First-principles data

- Zn3CdHgSeTe4 (Pm): GGA-PBEsol alloy formation enthalpy from the R3m parent compounds Cd₄HgSeTe₄ and Zn₄HgSeTe₄ 11.82 meV per atom
- Zn3Cd5Hg2Se2Te8 (Pm): HSE (remark: doubtful: it includes the strain energy of another functional's geometry) alloy formation enthalpy from the R3m parent compounds Cd₄HgSeTe₄ and Zn₄HgSeTe₄ 10.65 meV per atom